We ran r2SCAN, of the electrons alone, at long wavelengths on Li₂TiWO₆ (lithium titanium tungsten oxide) (Pc, No. 7) and found that its refractive index is 2.260 and its birefringence is 0.112. We ran r2SCAN, of the electrons alone, at long wavelengths on KBaCoH₆ (potassium barium cobalt hydride) (F-43m, No. 216) and found that its refractive index is 1.834 and its birefringence is 0.000. We ran r2SCAN, of the electrons alone, at long wavelengths on K₂Hg₃Sn₂F₁₂ (potassium mercury tin fluoride) (C2/m, No. 12) and found that its refractive index is 1.723 and its birefringence is 0.402. When aluminum arsenite (AlAsO₃) (Pnma, No. 62) is calculated with r2SCAN, of the electrons alone, at long wavelengths, the refractive index is 2.150 and the birefringence is 0.143. As measured, NbSbO4 (stibiocolumbite, Pna21) has a refractive index of 2.419 (single crystal, at 589 nm, middle principal value). When NbSbO₄ (Pnna, No. 52) is calculated with r2SCAN, of the electrons alone, at long wavelengths, the refractive index is 2.349 and the birefringence is 0.056. We ran r2SCAN, of the electrons alone, at long wavelengths on Li4(BH4)(NH2)3 (I213) and found that its refractive index is 1.592 and its birefringence is 0.000. We ran r2SCAN, of the electrons alone, at long wavelengths on Li4CoAl3O8 (R-3m) and found that its refractive index is 1.865 and its birefringence is 0.164. We ran r2SCAN, of the electrons alone, at long wavelengths on CaLuReO6 (P2) and found that its refractive index is 1.833 and its birefringence is 0.059. We ran r2SCAN, of the electrons alone, at long wavelengths on AuScS₂ (gold scandium sulfide) (R-3m, No. 166) and found that its refractive index is 2.674 and its birefringence is 0.383. We ran r2SCAN, of the electrons alone on RhBO₃ (R-3c, No. 167) and found that its refractive index is 2.628 and its birefringence is 0.130. We ran r2SCAN, of the electrons alone, at long wavelengths on Sr₂PtTiO₆ (strontium platinum titanium oxide) (I4/m, No. 87) and found that its refractive index is 2.540 and its birefringence is 0.014. We ran r2SCAN, of the electrons alone, at long wavelengths on ZrTi2O6 (Pbcn) and found that its refractive index is 2.432 and its birefringence is 0.198. We ran r2SCAN, of the electrons alone, at long wavelengths on K3BC2N2 (Cm) and found that its refractive index is 1.789 and its birefringence is 0.341. We ran r2SCAN, of the electrons alone, at long wavelengths on La2Hf3O9 (Pmc21) and found that its refractive index is 2.071 and its birefringence is 0.035. Experiment gives Na4Al3Si3O12Cl (P-43n) a refractive index of 1.485 (sodalite, at 589 nm). We ran r2SCAN, of the electrons alone, at long wavelengths on Na4Al3Si3O12Cl (P-43n) and found that its refractive index is 1.485 and its birefringence is 0.000. When sodium thioarsenate (Na₃AsS₄) (P-42₁c, No. 114) is calculated with r2SCAN, of the electrons alone, at long wavelengths, the refractive index is 2.038 and the birefringence is 0.013. We ran r2SCAN, of the electrons alone, at long wavelengths on TlScO₂ (thallium scandium oxide) (Pmmn, No. 59) and found that its refractive index is 3.048 and its birefringence is 1.449. We ran r2SCAN, of the electrons alone, at long wavelengths on scandium niobate (ScNbO₄) (I4₁/amd, No. 141) and found that its refractive index is 2.087 and its birefringence is 0.081. When Li2MgCl4 (Pc) is calculated with r2SCAN, of the electrons alone, at long wavelengths, the refractive index is 1.534 and the birefringence is 0.012. We ran r2SCAN, of the electrons alone, at long wavelengths on Zr3SnO8 (P2) and found that its refractive index is 2.136 and its birefringence is 0.089. We ran r2SCAN, of the electrons alone on K₂Li₂HfTe₄ (potassium lithium hafnium telluride) (C2/m, No. 12) and found that its refractive index is 2.603 and its birefringence is 0.636. We ran r2SCAN, of the electrons alone on Li3BiBr6 (R3) and found that its refractive index is 1.990 and its birefringence is 0.012. When ordered Na₀.₅Li₀.₅NbO₃ (Pc, No. 7) is calculated with r2SCAN, of the electrons alone, at long wavelengths, the refractive index is 2.187 and the birefringence is 0.088. When KSc2F7 (Cmmm) is calculated with r2SCAN, of the electrons alone, the refractive index is 1.514 and the birefringence is 0.032. We ran r2SCAN, of the electrons alone, at long wavelengths on Ca₂TiSiO₆ (P2₁/c, No. 14) and found that its refractive index is 2.148 and its birefringence is 0.008. In the lab, NaCa4Al3O9 (phase not stated) shows a refractive index of 1.702 (at 589 nm, least principal value). We ran r2SCAN, of the electrons alone, at long wavelengths on NaCa4Al3O9 (R-3) and found that its refractive index is 1.737 and its birefringence is 0.005. We ran r2SCAN, of the electrons alone, at long wavelengths on cerium(IV) germanate (CeGeO₄) (I4₁/amd, No. 141) and found that its refractive index is 2.314 and its birefringence is 0.017. We ran r2SCAN, of the electrons alone on Cu₃VTe₂S₂ (Cmm2, No. 35) and found that its refractive index is 2.950 and its birefringence is 0.300.